First-principles data

Compound & Symmetry & Case & Functional & Remark & Workfunction [eV] & experiment \\
\hline
hexagonal RhCo(11-20) & P-6m2, #187 & 8.0 Å slab & PBE & - & 4.4 & - \\
B2 CoFe & Pm-3m & (110) surface, 7.9 Å film & LDA & - & 5.0 & - \\
gamma′-TaCo3(111) & - & 4.1 Å slab & LDA & - & 5.1 & - \\
trigonal HfSbCl & P3m1, #156 & isolated sheet, 3-layer & PBE+D3(BJ) & doubtful & 3.9 & - \\
rhombohedral CoPd(11-20) & R-3m, #166 & 8.0 Å slab & PBE & - & 4.6 & - \\
C49 titanium disilicide(001) & - & 7.1 Å slab & LDA & - & 4.6 & TiSi2 (Fddd): work function 3.95 eV \\
monoclinic PtNiGe2(010) & P2_1/m, #11 & 3.6 Å slab & PBE & - & 4.9 & - \\
cuprostibite (dicopper antimonide) & - & (001) surface, 6.1 Å slab & r²SCAN+SOC & - & 4.8 & - \\
trigonal PdAuSn2(11-20) & P-3m1, #164 & 6.4 Å slab & PBE & - & 4.2 & - \\
rock-salt aluminium arsenide(001) & - & 13.1 Å slab & PBEsol & - & 4.8 & - \\
rhombohedral PdIr(10-11) & R-3m, #166 & 7.1 Å slab & PBE & - & 5.1 & - \\
monoclinic Hf2WTiC4(010) & C2/m, #12 & 7.9 Å slab & r2SCAN & - & 3.6 & - \\
B1 yttrium monobismuthide(001) & - & 12.7 Å slab & PBE & - & 4.0 & - \\
ZrCoH3 & Cmcm & (100) surface, 5.3 Å film & PBE & - & 3.6 & - \\
orthorhombic La2Co3(110) & Cmce, #64 & 6.4 Å slab & PBEsol & - & 3.1 & - \\
tetragonal MoGeSi(110) & I4mm, #107 & 4.6 Å slab & BLYP & - & 3.9 & - \\
HfTaC2 & R-3m & (11-20) surface, 6.4 Å film & r2SCAN & - & 3.7 & - \\
monoclinic PbGa2GeTe2 & C2/m, #12 & isolated sheet, 1L nanosheet & rev-vdW-DF2 & - & 4.6 & - \\
rutile-type palladium difluoride(001) & - & 5.2 Å slab & PBEsol & - & 5.6 & - \\
monoclinic TaSSe & P2_1/m, #11 & isolated sheet, 3-layer & PBE+D3(BJ) & - & 4.9 & - \\
B2 HfRu(110) & Pm-3m, #221 & 11.4 Å slab & PBEsol & - & 4.4 & - \\
W2Re & - & (001) slab, approximately 13 Å thick, {110} in cubic notation, with molybdenum replacing the outermost tungsten & PBEsol & - & 4.8 & - \\
trigonal CoNiCu(11-20) & P3m1, #156 & 6.2 Å slab & r2SCAN & - & 4.4 & - \\
elemental ruthenium(10-10) & - & 7.1 Å slab & PBE & - & 4.8 & work function 4.6 eV (single crystal, (10-10) face, recommended from several methods) \\
tetragonal CuAuSn(001) & I4/mmm, #139 & 19.2 Å slab & PBE & - & 4.4 & - \\
NiSi & Pmmn & (010) surface, 11.5 Å film & vdW-DF2 & - & 4.7 & NiSi (Pnma): work function 4.84 eV \\
indium metal & - & (10-11) slab, ~12 Å thick, outermost In replaced by Sb & PW91 & - & 4.5 & - \\
B20 manganese silicide(001) & - & 6.7 Å slab & PBEsol & - & 4.4 & - \\
B1 cadmium monoxide(001) & - & 7.1 Å slab & PBE & doubtful & 4.9 & - \\
NiSe & - & (11-20) film, about 10 Å thick & PBEsol & - & 5.0 & - \\
TiFe & - & (110) slab, approximately 8 Å thick & rev-vdW-DF2 & - & 4.7 & - \\
NiSi2 & Fm-3m & (110) surface, 15.2 Å film & PBE & - & 4.6 & NiSi2 (Fm-3m): work function 5.03 eV \\